Computed values

Task: estimate the transition-state theory on r2SCAN+rVV10 result for a single Mo adatom on Cu(111) with 0.25 ML Mg substituted into the top layer (remark: not checked against measurements; the added element's arrangement is assumed).
Answer: hopping rate per path in the easiest direction at 25 °C 110 s⁻¹, hopping rate per path in the easiest direction at 100 °C 14000 s⁻¹, hopping rate per path in the easiest direction at 250 °C 3.4e+06 s⁻¹ and hopping rate per path in the easiest direction at 400 °C 7.1e+07 s⁻¹

Q: What does transition-state theory on PBEsol with r2SCAN+rVV10's prefactor give for the Cu adatom on pseudomorphic 2 ML Pt/Ru(0001) (remark: not checked against measurements; the added element's arrangement is assumed)?
A: The hopping rate per path in the easiest direction at 25 °C is 4.4e+09 s⁻¹, the hopping rate per path in the easiest direction at 100 °C is 1.6e+10 s⁻¹ and the hopping rate per path in the easiest direction at 250 °C is 6.6e+10 s⁻¹.